Computed values

Compound & Symmetry & Case & Method & Remark & Result & lab value \\
\hline
InBiNi₂O₆ & R3 & - & PBEsol & - & N(E) within ~0.2 eV of E_F 0.493 states/eV per atom & - \\
Ta4Ru2N3 & C2/m & - & PBEsol & - & N(E) within ~0.2 eV of E_F 0.598 states/eV per atom & - \\
K₂CoPdF₆ & P4/mmm & - & LDA & doubtful: a missing or small moment may come from starting with too little spin, or none & N(E) within ~0.2 eV of E_F 0.723 states/eV per atom; DOS spin polarization near E_F -74.04 % & - \\
SrCuPbO₄ & I4mm & - & PBEsol & - & N(E) within ~0.2 eV of E_F 0.318 states/eV per atom & - \\
TiMoSe₂Te₂ & P6̄m2 & (0001) biaxial strain, ε = +0.8% & PBE+D3(BJ) & - & N(E) within ~0.2 eV of E_F 0.455 states/eV per atom; elastic strain energy 0.722 meV per atom; avg. in-plane stress (+ = tension) 1.006 GPa & - \\
ZrWC₂ & Pmm2 & ε = -3% along [001], all other strain components zero & PBE & - & N(E) within ~0.2 eV of E_F 0.730 states/eV per atom; average electron speed at the Fermi level 3.033 10⁵ m/s; elastic strain energy 15.58 meV per atom; stress along the uniaxial loading direction (positive for tension) -14.22 GPa & - \\
VFeC & P3m1 & +1.6% uniaxial strain along [0001] & PBEsol & - & N(E) within ~0.2 eV of E_F 0.935 states/eV per atom; average electron speed at the Fermi level 2.331 10⁵ m/s; DOS spin polarization near E_F 15.52 %; largest atomic spin magnetic moment 0.981 μB; elastic strain energy 2.194 meV per atom & - \\
Ga₂NP & P3m1 & uniaxial strain ε = +2.4% along [0001] & WC & - & N(E) within ~0.2 eV of E_F 0.095 states/eV per atom & - \\
hexagonal FeTe & - & - & WC & - & N(E) within ~0.2 eV of E_F 0.981 states/eV per atom; average electron speed at the Fermi level 2.938 10⁵ m/s; DOS spin polarization near E_F -29.74 %; largest atomic spin magnetic moment 1.698 μB & FeTe (P4/nmm): ordered moment 2 μB (for Fe, approximate, slightly off-stoichiometric) \\
Ta3NbC4 & C2/m & +2% biaxial strain in the (001) plane & LDA & - & N(E) within ~0.2 eV of E_F 0.336 states/eV per atom; elastic strain energy 19.71 meV per atom; avg. in-plane stress (+ = tension) 14.06 GPa & - \\
zeta′-Au₅Sn & - & (0001) in-plane biaxial strain of +1.5%, no out-of-plane cell relaxation & PBE & - & N(E) within ~0.2 eV of E_F 0.295 states/eV per atom & - \\
HfSi2CGe2 & P3m1 & - & PBEsol & doubtful: the cells may differ in a second way, such as a distortion that only some of them made, so their differences needn't come from the stated change & N(E) within ~0.2 eV of E_F 0.398 states/eV per atom & - \\
TaWSi₄ & C2/m & uniaxial strain ε = +1.5% along [100] & BLYP & - & N(E) within ~0.2 eV of E_F 0.251 states/eV per atom & - \\
LaHg2 & P6/mmm & -3% biaxial strain in the (0001) plane & revPBE & - & N(E) within ~0.2 eV of E_F 0.873 states/eV per atom; average electron speed at the Fermi level 4.210 10⁵ m/s & - \\
Mo₂RuN₃ & P6̄m2 & - & r2SCAN & - & N(E) within ~0.2 eV of E_F 0.532 states/eV per atom & - \\
Rb₂PdAgF₆ & Fm3̄m & - & PBEsol & - & N(E) within ~0.2 eV of E_F 0.372 states/eV per atom & - \\